First-principles data

1. Co2 Ni5 Pt5 in C2/m: optPBE-vdW mean density of states in a window of roughly ±0.4 eV centred on EF 1.336 states/eV per atom, spin polarization near the Fermi level -40.50 %, largest local spin magnetic moment μ_spin 1.859 Bohr magnetons
2. Cl6 Co1 Cr1 in R-3: SCAN net magnetic moment μ 0.13 μB/atom
3. cadmium silicon diarsenide in Ama2: DFT-r2SCAN optical reflectance for 589 nm light 32.45 %, real part of the complex refractive index at 589 nm 3.471, k (589 nm) 0.752, real part of the complex refractive index at 193 nm 1.430, k (193 nm) 2.385
4. Ba2NbMoO6 in Fm-3m: DFT-PBEsol (remark: not the ground state) net magnetic moment μ 0.04 μB/atom